DFT results

Ba₃SrI₄Br₄ in #6 / PBEsol / ε(0): 10.2
ZrTiAg in P4/mmm / SevenNet-l3i5 (machine-learned potential) / bulk modulus B_0: 111 GPa